[rVV10] TiF (space group R-3m), +1% biaxial strain in the (0001) plane: volume = 13.5 Å³ per atom
[OFR2] Ag1 Sn4 (space group Ccce, no. 68): volume = 25.0 Å³ per atom
[DFT-LDA] Co1 Ge1 Ir1 Mn1 (space group F-43m, no. 216), at a pressure of 3 GPa: volume = 12.4 Å³ per atom
[rMS-RPBEl] Cd1 N2 Ta1 (space group P4/mmm, no. 123): volume = 11.8 Å³ per atom